- GdPtP, (11-20)-cut slab, about 10 Å thick, with yttrium in place of the outermost gadolinium: DFT-r2SCAN WF 4.03 eV
- LuScS₂Br₂, nanosheet: N12-SX (remark: doubtful) electron affinity 3.91 eV
- LaYRhCu (F-43m): DFT-PBEsol cell volume per atom 21.2 Å³/atom
- (100) CaMnNiP₂ surface (I-4m2), 3.8 Å thin film: rMS-RPBEl density of electronic states g(E) within roughly 0.2 eV on either side of the Fermi level 0.512 states/eV per atom, spin polarization near EF -36.39 %, largest atomic spin magnetic moment 3.207 μ_B
- Ba₂As₅P (Cm): TPSS electron band mass 0.35 m₀
- V₂Ni₃PtSi₆ (Fmm2): PET-OMat-S (machine-learned potential) aggregate shear-wave velocity VS 3.035 km/s, ΘD (elastic) 418.8 K
- HfZrSn₂S₈ (I-4m2), Hf_Sn⁰ center (site 1 of 2), supercell size: 24 atoms: vdW-DF3-opt2 calculated width of the largest electronic gap close to EF 1.325 eV, calculated HOMO-LUMO energy gap ΔEHL 1.325 eV
- roterbärite (CuPdBiSe₃), (001) facet, 13.3 Å thin film: DFT-HSE06 calculated band gap 1.38 eV
- TiMo₂Se₆ (P3m1), V_Se⁰ center (site 3 of 6), supercell size: 36 atoms: rVV10 density of electronic states g(E) within roughly 0.4 eV on either side of the Fermi level 0.319 states/eV per atom
- CoTi₂Ge₂ (P4/mbm): SOGGA density of electronic states g(E) within roughly 0.2 eV on either side of the Fermi level 0.586 states/eV per atom
- HgZn₂SSe₂ (P3m1), Li_Hg center, 1/4 substitution: DFT-r2SCAN substitutional energy -1.58 eV
- (11-20) Pt₂AgB surface (R3m), 9.1 Å thin film: PET-MAD-S 1.6 (machine-learned potential) specific surface energy 1.34 J/m^2
- V₂MoAu (P4/mmm), neutral vanadium-on-Au antisite, supercell size: 32 atoms: DFT-r2SCAN density of electronic states g(E) within roughly 0.4 eV on either side of the Fermi level 1.023 states/eV per atom
- Sc₃CoIn₂ (P4/mmm): DFT-r2SCAN unit cell dimension a 3.281 Å, lattice constant c 11.25 Å
- ZrNiCuAl (P-6m2), Ti substituting for Zr (8-fold site), 1 in 8: PET-OMat-S (machine-learned potential) substitutional energy 0.40 eV
- Y₂CN₂O₂ (P-3m1): DFT-HSE06 unit cell dimension a 3.705 Å, lattice constant c 8.155 Å, density 4.278 g/cm³, nearest-neighbor distance averaged over all atoms 1.793 Å, minimum interatomic distance 1.222 Å